According to PET-OMat-S (machine-learned potential), CoPtFe₆ (P6̄m2, No. 187) (remark: not the ground state) has a bulk modulus of 166 GPa.
At the MACE-MPA-0 (machine-learned potential) level, Na₂Ge₂Se₅ (P2₁/c, No. 14) shows a bulk modulus of 13 GPa.
According to PET-OMat-S (machine-learned potential), Co₃Ni₅B₈ (Cm, No. 8) has a bulk modulus of 274 GPa.
At the MACE-MPA-0 (machine-learned potential) level, AuCuTe (Cmcm) shows a bulk modulus of 37 GPa.
According to MACE-MPA-0 (machine-learned potential), MnPd₂Li (Fm3̄m, No. 225) has a bulk modulus of 97 GPa.
According to HSE06 hybrid DFT, Nb2RuCu3 (P63/mmc) has a bulk modulus of 193 GPa.
At the PET-OMat-S (machine-learned potential) level, Pu4BiN3 (Pm-3m) shows a bulk modulus of 90 GPa.
At the HSE06 hybrid DFT level, MgAl₂B₆ (P6/mmm, No. 191) shows a bulk modulus of 190 GPa.
According to HSE03, Au₅Cu₃ (I4mm, No. 107) has a bulk modulus of 138 GPa.
At the rVV10 level, Sr₂CdZnO₂S₂ (P3m1, No. 156) shows a bulk modulus of 64 GPa.
At the r2SCAN meta-GGA level, Ta4RhFe3 (P4/mmm) shows a bulk modulus of 220 GPa.
According to GGA-PBEsol, Rb₂AuBi (Cmcm, No. 63) has a bulk modulus of 14 GPa.
According to PET-OMat-S (machine-learned potential), Mo₄Re (I4/m, No. 87) has a bulk modulus of 262 GPa.
According to MACE-MPA-0 (machine-learned potential), ScInTe2 (R-3m) has a bulk modulus of 28 GPa.
At the MACE-MPA-0 (machine-learned potential) level, LuBiC₃N₆ (R3, No. 146) shows a bulk modulus of 79 GPa.
According to PET-OMat-S (machine-learned potential), MnFe14Co (Cmmm) has a bulk modulus of 144 GPa.
According to GGA-PBEsol, α-Ta2C (P-3m1) has a bulk modulus of 272 GPa.
According to MACE-MPA-0 (machine-learned potential), V₂RhPt (Cmmm, No. 65) has a bulk modulus of 229 GPa.
According to PET-MAD-S 1.6 (machine-learned potential), Al₈Pb (I4/mmm, No. 139) (constrained to the Al₈Ge lattice) has a bulk modulus of 119 GPa.
At the DFT-LDA level, AgZn₅ (P6̄2m, No. 189) shows a bulk modulus of 139 GPa.
According to DFT-LDA, AsSb₂Te₄ (R3̄m, No. 166) has a bulk modulus of 51 GPa.
According to GGA-PBEsol, ZrB (Pnma) has a bulk modulus of 179 GPa.
At the MACE-MPA-0 (machine-learned potential) level, V₂Mn (I4/mmm, No. 139) shows a bulk modulus of 226 GPa.
At the DFT-LDA level, Li₂HgSiS₂Se₂ (Fmm2, No. 42) shows a bulk modulus of 45 GPa.
At the r2SCAN meta-GGA level, Sc₆CN₂ (C2/m, No. 12) shows a bulk modulus of 101 GPa.
According to r2SCAN meta-GGA, KAuSe2 (P4/mbm) has a bulk modulus of 25 GPa.
At the SevenNet-l3i5+D3(BJ) (machine-learned potential) level, CCl₂OS (P2₁/c, No. 14) (remark: doubtful: it relaxed to a cell whose proportions differ from the given one's by over 8%) shows a bulk modulus of 6 GPa.
At the PET-OMat-S (machine-learned potential) level, ZrTiCo2 (P4/mmm) (P4/mmm order with 67% unlike pairs) shows a bulk modulus of 131 GPa.
At the PET-OMAD-S (machine-learned potential) level, BaS (P6₃/mmc, No. 194) shows a bulk modulus of 42 GPa. In the lab, BaS (Fm-3m) shows a bulk modulus of 55.1 GPa (diamond-anvil powder XRD).
According to MACE-MPA-0 (machine-learned potential), La₂CoNiC (P4/mmm, No. 123) has a bulk modulus of 91 GPa.
At the Stillinger-Weber (force field) level, ordered Cd₀.₆Zn₀.₄S (I4̄m2, No. 119) shows a bulk modulus of 71 GPa.
According to SevenNet-l3i5 (machine-learned potential), Mn3Cu11 (C2/m) has a bulk modulus of 110 GPa.